Computed values

Crystal, Symmetry, Method, E_f [eV atom⁻¹]
Ca4GeSe5, I4, r2SCAN+rVV10, -1.88
Na₃La₂UTe₆, C2/m, r2SCAN+rVV10, -1.48
Mg₃CuAg₄, I4/mmm, r2SCAN, -0.12
SrZnF₄, P2₁/c, r2SCAN, -3.36
Eu(OH)I, C2/m, r2SCAN, -1.98
Li₃AlSiO₅, Pna2₁, r2SCAN, -2.84
CaMg₅Pd₂, Immm, r2SCAN, -0.41
Sn2SiS4, P21/c, r2SCAN+rVV10, -0.62
Ba2LaCrO6, C2/m, r2SCAN+U, -2.83
aluminum monotelluride, R3m, r2SCAN+rVV10, -0.44
Zr₂Pt₉Sb, P4/mmm, r2SCAN, -0.79
GaAl₂VO₆, R3, r2SCAN+U, -2.84
LaCu₅Zn₇, Imm2, r2SCAN, -0.18
La₂Zn₆Ge₃, P6̄2m, r2SCAN, -0.51
AgZn₂Ga₈, P1̄, r2SCAN, 0.09
tin ditelluride, P6₃mc, r2SCAN+rVV10, -0.15
Na₄Ge₂S₅, P1̄, r2SCAN, -1.04
NpCu2Ge2, I4/mmm, r2SCAN, -0.45
YCo₆As₄, P6̄m2, r2SCAN, -0.36
Y₂CuIn₃, P3m1, r2SCAN, -0.54
MgPd₂Au, Fm3̄m, r2SCAN, -0.50
Ba₄CaHf₃O₁₂, Im3̄m, r2SCAN, -3.25
Tl₃PaS₄, Cmmm, r2SCAN+rVV10, -1.04
LiPaPt6, P4/mmm, r2SCAN, -0.81